Simulation summary

PO(a) → O(a) + P(a) dissociation step on the Ru(10-15) facet; harmonic transition-state theory on RPBE//rev-vdW-DF2; log10 kf(200 °C) in s⁻¹ 6.4; log10 kf(300 °C) in s⁻¹ 7.5; log10 kf(400 °C) in s⁻¹ 8.3; log10 of the backward rate constant in site⁻¹ s⁻¹ at 300 °C and unit coverages -0.8
reaction Rh(MeCp)* → Rh* + (MeCp)* on Rh(111); harmonic transition-state theory on r²SCAN+rVV10//rev-vdW-DF2 (remark: the same calculation in rev-vdW-DF2 missed its lab check on barriers; DFT didn't follow the whole path; the slab's lower magnetic state isn't used); log10 kf(200 °C) in s⁻¹ 2.2; log10 kf(300 °C) in s⁻¹ 3.8; log10 kf(400 °C) in s⁻¹ 5.0; log10 of the backward rate constant in site⁻¹ s⁻¹ at 300 °C and unit coverages 5.4
decomposition of surface-bound MoOI2 to surface-bound MoI2 and oxygen adatom on Mo(111); harmonic transition-state theory on r²SCAN+rVV10//rev-vdW-DF2 (remark: the same calculation in rev-vdW-DF2 missed its lab check on barriers; a bond is so stretched that an adsorbate may be little more than its pieces); log10 kf(200 °C) in s⁻¹ 4.8; log10 kf(300 °C) in s⁻¹ 6.2; log10 kf(400 °C) in s⁻¹ 7.3
dissociation of adsorbed IrF into adsorbed Ir and F on Ir(111) with 7.8 preadsorbed O atoms per nm², 1.03 nm² surface supercell; harmonic transition-state theory on r²SCAN+rVV10//rev-vdW-DF2 (remark: the same calculation in rev-vdW-DF2 missed its lab check on clean surfaces' barriers; the barrier may be too high, as the path starts above the reactants' lowest state); log10 kf(200 °C) in s⁻¹ 1.7; log10 kf(300 °C) in s⁻¹ 3.6; log10 kf(400 °C) in s⁻¹ 4.9; log10 of the backward rate constant in site⁻¹ s⁻¹ at 300 °C and unit coverages 6.3